DFT-HSE06 predicts that the (100) surface of SnTaO3 [C2] (7.7 Å film) has a calculated smallest direct gap of 1.131 eV.